Simulation summary

At the MACE-MPA-0 (machine-learned potential) level, intermetallic Co2Ir in No. 139 (remark: not the ground state) shows a lowest optical phonon at the zone centre (negative if imaginary) of 131.8 cm⁻¹.
At the PBE+D3(BJ) level, ordered ReS1.5Se0.5 in No. 156 shows a lowest optical phonon at the zone centre (negative if imaginary) of 29.04 cm⁻¹.
According to MACE-MPA-0 (machine-learned potential), LiC (lithium carbide) in No. 71 ((001) in-plane biaxial strain of +3%) has a lowest optical phonon at the zone centre (negative if imaginary) of 266.9 cm⁻¹.
At the MACE-MPA-0 (machine-learned potential) level, Sc5Al2N7 (scandium aluminum nitride) in No. 166 shows a lowest optical phonon at the zone centre (negative if imaginary) of 90.91 cm⁻¹.
According to MACE-MPA-0 (machine-learned potential), Ba2PbTiO6 (barium lead titanium oxide) in No. 225 has a lowest optical phonon at the zone centre (negative if imaginary) of 47.32 cm⁻¹.
According to GGA-PBE, strontium titanium trioxide in No. 38 (+2% (010) biaxial strain, out-of-plane dimension fixed) has a lowest optical phonon at the zone centre (negative if imaginary) of -149.2 cm⁻¹, a mean electronic relative permittivity of 5.662 and a long-wavelength refractive index (mean over directions) of 2.380. Measurements on unstrained SrTiO3 (Pm-3m) find an electronic permittivity of 6.2 (square of refractive index) and a refractive index of 2.4028 (at 600 nm).
At the PET-OMat-S+D3(BJ) (machine-learned potential) level, hexagonal lanthanum sesquioxide (+3% (0001) biaxial strain, out-of-plane dimension fixed) shows a lowest optical phonon at the zone centre (negative if imaginary) of 93.36 cm⁻¹.
According to PET-MAD-S 1.6+D3(BJ) (machine-learned potential), ordered Na0.25Li0.75H2N in No. 5 has a lowest optical phonon at the zone centre (negative if imaginary) of -76.34 cm⁻¹.
At the SevenNet-0 (machine-learned potential) level, ordered Hg0.5Zn0.5Se in No. 156 shows a lowest optical phonon at the zone centre (negative if imaginary) of 33.93 cm⁻¹.
According to GGA-PBEsol, Cs2NaNiF6 (cesium sodium nickel fluoride) in No. 225 has a lowest optical phonon at the zone centre (negative if imaginary) of -212.3 cm⁻¹.
According to GGA-PBEsol, hcp Pd in P63/mmc has a lowest optical phonon at the zone centre (negative if imaginary) of 73.05 cm⁻¹.
At the GGA-PBEsol level, zinc silicon nitride in No. 156 shows a lowest optical phonon at the zone centre (negative if imaginary) of 160.5 cm⁻¹.
According to MACE-MPA-0 (machine-learned potential), intermetallic MnFeCo2Ni4 in No. 25 has a lowest optical phonon at the zone centre (negative if imaginary) of 138.6 cm⁻¹.
At the Tersoff (force field) level, GeSi5 in I-4m2 (-1.5% biaxial strain in the (001) plane) shows a lowest optical phonon at the zone centre (negative if imaginary) of 168.0 cm⁻¹.
According to GGA-PBEsol, LiAgTa2O6 (lithium silver tantalum oxide) in No. 146 has a lowest optical phonon at the zone centre (negative if imaginary) of 64.91 cm⁻¹.
At the GFN1-xTB (tight binding) level, ordered AlP0.4As0.4Sb0.2 in No. 44 shows a lowest optical phonon at the zone centre (negative if imaginary) of -30.45 cm⁻¹.